[r²SCAN] Al₂ZnHf₃ in #123: volumetric mass density = 9.913 g/cm³, mean NN distance = 2.927 Å, lattice parameter along the a axis = 2.999 Å, cell length c = 12.20 Å, average distance from the Hf site to its 14 nearest neighbors = 3.116 Å
[r²SCAN] SrNiAgGa in R3m: volumetric mass density = 6.195 g/cm³, mean NN distance = 2.681 Å, lattice parameter along the a axis = 4.326 Å, cell length c = 16.07 Å, average distance from the Ag site to its 6 nearest neighbors = 2.637 Å
[r²SCAN] Ta2HfSi2C5 in P3m1: volumetric mass density = 8.424 g/cm³, mean NN distance = 1.997 Å, lattice parameter along the a axis = 3.289 Å, cell length c = 13.82 Å, average distance from the Hf site to its 4 nearest neighbors = 2.116 Å
[r²SCAN] Cd₂Ru in #140: volumetric mass density = 9.401 g/cm³, mean NN distance = 2.709 Å, lattice parameter along the a axis = 6.878 Å, cell length c = 4.867 Å, average distance from the Cd site to its 15 nearest neighbors = 3.220 Å
[r2SCAN+D3(BJ)] Ti₂HfS₅Se in #156: volumetric mass density = 4.582 g/cm³, mean NN distance = 2.473 Å, lattice parameter along the a axis = 3.507 Å, cell length c = 17.47 Å, average distance from the Ti site to its 6 nearest neighbors = 2.466 Å
[r²SCAN] IrB in #187: volumetric mass density = 15.68 g/cm³, mean NN distance = 2.211 Å, lattice parameter along the a axis = 3.033 Å, cell length c = 2.700 Å, average distance from the Ir site to its 6 nearest neighbors = 2.211 Å; vs experiment: a = 2.815, c = 2.823 Å (WC type)
[r²SCAN] SnCdCuAgSe₂S₂ in #1: volumetric mass density = 5.309 g/cm³, mean NN distance = 2.414 Å, lattice parameter along the a axis = 5.716 Å, b-axis length = 5.718 Å, cell length c = 7.196 Å, average distance between Se and its 4 nearest neighbours = 2.583 Å
[r²SCAN] Ni₄TiSc in #216: volumetric mass density = 7.079 g/cm³, mean NN distance = 2.520 Å, lattice parameter along the a axis = 6.749 Å, average distance from the Ni site to its 6 nearest neighbors = 2.386 Å